crystal  symmetry  case  theory  remark  formation energy [eV]
SnMoTe4  P-6m2  neutral Te-on-Sn antisite, 24-atom cell, from the pure elements  rVV10  doubtful  0.64
Co4SnSb12  Im-3  neutral Sb vacancy, 34-atom cell, from the pure elements  PBEsol  doubtful  -0.60